Calculated properties

Q: What does r2SCAN+rVV10 give for a free-standing β-Ga2O3 (100) slab (C2/m phase) with 6 cation layers (indexed on a 12.2 × 3.0 × 5.8 Å cell, 2×1 cell, bare, doped with 1 Mg for Ga and 1 interstitial H per 35 Å² cell, dopants in the middle layers) (remark: not checked against measurements)?
A: The mean Mg ECoN is 5.8, the average nearest-neighbor bond length of Mg is 2.063 Å, the average Bader charge on the magnesium atoms is 1.69 e, the shortest d(Mg–H) is 2.86 Å and the average change in bond vectors far from the dopants is 0.01 Å.